Bi1 Hg1 Na3 O1 (Cmcm), (111)-oriented surface by DFT-r2SCAN → E<sub>surf</sub> 0.35 J/m²